Simulation summary

crystal	space group	case	functional	remark	result
InBP2	P-4m2	-	PBE	-	V/N 18.1 Å3/atom
WRu3O8	C2/m	-	PET-OMAD-S (machine-learned potential)	-	VRH shear modulus G 101.6 GPa; Hill-averaged Young's modulus 269.8 GPa; νH 0.328; polycrystalline longitudinal elastic wave velocity vl 7.025 km/s; transverse elastic wave velocity in the polycrystal 3.553 km/s; θD from elastic constants 540.2 K
Ti3Si3N8	P-6	-	PET-OMAD-S+D3(BJ) (machine-learned potential)	-	enthalpy of formation -1.29 eV per atom
Hf2ZrS4Se2	P3m1	-1% biaxial strain in the (0001) plane	r2SCAN+rVV10	-	hole effective mass (harmonic mean over directions) 0.323 m₀
half-Heusler CoNbSb	-	+0.8% biaxial strain in the (001) plane	LDA	doubtful: the average over energy may be far from the value at the Fermi level itself, and can even change the other way	electronic DOS in a window of about ±0.2 eV centered on the Fermi energy 1.512 states/eV per atom
Zn4P2S	P4/mmm	-	r²SCAN	-	electronic DOS in a window of about ±0.2 eV centered on the Fermi energy 0.256 states/eV per atom
NbBiLi2O6	R3	-2% biaxial strain in the (10-10) plane	MACE-MPA-0+D3(BJ) (machine-learned potential)	-	V/N 11.0 Å3/atom
ScLiAs2O7	C2	-	HSE06	-	calculated lowest direct bandgap 5.612 eV
gamma-AlTi	-	-	PBEsol	-	θD from elastic constants 551.2 K
Mo2SSe3	P-3m1	-	r2SCAN+rVV10	-	calculated lowest direct bandgap 1.475 eV
Ta3SbO10	Pmm2	+2.4% uniaxial strain along [001]	HSE06@PBE	-	calculated Eg 2.69 eV
ZrSiCSn	Pmm2	-	LAK	doubtful: it includes the strain energy of another functional's geometry	enthalpy of formation 0.42 eV per atom